DFT results

crystal & symmetry & theory & result \\
\hline
Th$_6$As$_2$P$_3$S & C2/m & r²SCAN+rVV10 & electronic DOS at the Fermi energy 0.53 per eV per atom \\
Zr$_4$NiCuP$_2$ & Pm & DFT (r2SCAN) & P 3p PDOS per atom integrated over occupied states 3.8; centroid of the occupied P 3p PDOS (E$_F$ = 0) -4.27 eV \\